Computed values

Within DFT-r2SCAN, BiNbO₄ (I4₁/a) is found to have a density of 7.56 g/cm³, an energy above competing phases of 25 meV/atom and a cohesive energy of 5.63 eV/atom. Experimentally, BiNbO4 (phase not stated) has a density of 7.297 g/cm³ (from XRD lattice parameters).

Sr₂NI (R3̄m) was studied in r2SCAN+rVV10, where its density equals 4.94 g/cm³, its energy above competing phases equals -82 meV/atom and its cohesive energy equals 3.88 eV/atom.

In₅Te₆Cl₃ (Pm) was studied in r2SCAN+rVV10, where its density equals 4.61 g/cm³, its energy above competing phases equals 39 meV/atom and its cohesive energy equals 2.98 eV/atom.

Li₂NiMnO₄ (P2/c) was studied in r2SCAN+U, where its density equals 4.62 g/cm³ and its energy above competing phases equals 12 meV/atom.